DFT results

H2O adsorbed on Ru(0001) precovered with 1.3 hfac per nm², 1.59 nm² cell, hfac: hexafluoroacetylacetonate | r²SCAN+rVV10//rev-vdW-DF2 (remark: the same calculation in rev-vdW-DF2 missed its lab check on clean surfaces; the clean surface's cell may differ in width) | adsorption energy penalty vs. the clean surface (positive = weaker binding): -0.60 eV
NH3 adsorbed on Mo(321) precovered with 2.4 (Cp) per nm², 1.67 nm² cell | RPBE//rev-vdW-DF2 (remark: the same calculation in rev-vdW-DF2 missed its lab check on clean surfaces; the layer has a lower arrangement that the search missed; the clean surface's cell may differ in width) | adsorption energy penalty vs. the clean surface (positive = weaker binding): 0.73 eV